First-principles data

| compound | symmetry | system | theory | WF [eV] |
|---|---|---|---|---|
| Nb2Si2Ti | P4/mbm | (100) slab, film 10.0 angstroms in thickness | r2SCAN meta-GGA | 4.03 |